DFT results

When hexagonal FePd₉ in #187 is calculated with PET-OMat-S (machine-learned potential), the elastic constant C44 is 31.50 GPa.
We ran r2SCAN on orthorhombic ordered Sn₀.₇₅Ge₀.₂₅O₂ in #47 and found that its volume is 11 Å³ per atom.
We ran PBE on trigonal BeCdO₂ in #156 (on the lattice of BeZnO2) and found that its calculated band gap is 1.2 eV.
We ran PET-OMat-S (machine-learned potential) on rhombohedral ordered AlP₀.₅Sb₀.₅ in #160 and found that its lowest optical phonon at the zone centre (negative if imaginary) is 65.57 cm⁻¹.
We ran AM05 on tetragonal ordered ZnSe₀.₈Te₀.₂ in #119 and found that its mean electron effective mass is 0.10 electron masses.
We ran PBEsol on MgZnO2 in Cm and found that its volume is 12 Å³ per atom.
When calcite-type AlBO₃ in #167 is calculated with PBEsol (remark: without LO-TO splitting), the highest zone-center phonon frequency is 1246 cm⁻¹.
When ferroelectric orthorhombic ZrO₂ (-0.5% biaxial strain in the (001) plane) is calculated with LDA, the energy relative to the unstrained cell is 0.827 meV/atom and the mean in-plane stress, positive in tension is -2.440 GPa.
When Ga2Al2P3Sb in Pm is calculated with GW (G0W0 from PBE), the calculated smallest direct gap is 1.223 eV.
When SnHfS2Se2 in P2/m is calculated with HSE06, the calculated band gap is 0.3 eV.
We ran HSE06 on CuAu-I-type GaSb₀.₅As₀.₅ (+0.5% biaxial strain in the (001) plane) and found that its calculated smallest direct gap is 0.368 eV. Measurements on unstrained GaSb0.5As0.5 (alloy, F-43m) find a band gap of 0.81 eV.
We ran MACE-MPA-0 (machine-learned potential) on tetragonal SrPbZrTiO₆ in #99 (remark: without LO-TO splitting) and found that its highest zone-center phonon frequency is 813 cm⁻¹.
We ran LDA on Ge2ScInS5 in P3m1 and found that its formation energy is -0.9 eV per atom.
We ran PET-OMat-S (machine-learned potential) on tetragonal ordered Sc₀.₅In₀.₅N in #123 and found that its shear modulus (Hill average) is 111.0 GPa, its Young's modulus (Hill average) is 275.5 GPa, its elastic constant C11 is 357.1 GPa, its elastic constant C12 is 66.30 GPa, its elastic constant C13 is 119.6 GPa and its elastic constant C33 is 271.1 GPa.
When Ni8PI in P-4 is calculated with PET-OMat-S (machine-learned potential), the bulk modulus is 144 GPa.
We ran HSE06@PBE on MgZnSn2O6 in R3 (+2.4% biaxial strain in the (0001) plane) and found that its calculated band gap is 3.4 eV.